1. CoSi [P2_13], randomly distributed substitutional Si on Co sites, defect-to-lattice-site ratio 6.2:100, corresponding to 12% of the cobalt positions: PBEsol (remark: not fully relaxed) minimum interatomic distance r_min for Co-Co pairs 2.58 Å, shortest Co–Si distance 2.18 Å, minimum interatomic distance r_min for Si-Si pairs 2.29 Å
2. amorphous-phase CoSi2, quenched from the melt: PBEsol (remark: not fully relaxed; a learned potential made the glass) separation of the closest pair of Co atoms 2.35 Å, shortest Co–Si distance 2.15 Å, separation of the closest pair of Si atoms 2.31 Å
3. amorphous-phase Co35Al65, quenched from the melt: PBEsol (remark: a learned potential made the glass) separation of the closest pair of Co atoms 2.25 Å, shortest Co–Al distance 2.23 Å, separation of the closest pair of Al atoms 2.45 Å
4. amorphous Co20Al80, melt-quenched: PBEsol (remark: a learned potential made the glass) separation of the closest pair of Co atoms 2.56 Å, shortest Co–Al distance 2.28 Å, separation of the closest pair of Al atoms 2.50 Å